{"formula": "B2 Mg1 O6 Zr1", "sg": "R3̄", "xc": "PBE", "cell volume per atom [A^3/atom]": 10.3}
{"formula": "Al1 Mg1 O4 Sc1", "sg": "R3m", "xc": "LAK", "calculated VBM–CBM gap [eV]": 5.31}
{"formula": "Co2PtNi", "sg": "P4/mmm", "xc": "PBEsol", "wavenumber of the lowest-lying optical phonon at the Brillouin zone centre (negative if imaginary) [cm^-1]": 139.5}
{"formula": "P1 Sb1 Sc1 Ta1", "sg": "P6̄m2", "case": "+2.4% [0001] uniaxial strain", "xc": "PBEsol", "cell volume per atom [A^3/atom]": 19.7}
{"formula": "Ni3 Ta1", "sg": "Fm3̄m", "xc": "PBE", "DOS within ~0.2 eV of EF [states/eV per atom]": 1.109, "Fermi velocity averaged over the Fermi surface [10⁵ m/s]": 2.602}
{"formula": "HfZrSe6", "case": "sheet, +1% biaxial strain in its plane", "xc": "LDA+SOC", "remark": "doubtful", "ionization potential (IP) [eV]": 5.37}
{"formula": "L10 FePd", "sg": "P4/mmm", "xc": "PBEsol", "cell volume per atom [A^3/atom]": 13.2}
{"formula": "P1 Se2 Te2 V1", "sg": "P2/m", "xc": "PBE+D3(BJ)", "DOS within ~0.4 eV of EF [states/eV per atom]": 0.418, "max. atomic spin moment ms [Bohr magnetons]": 1.102}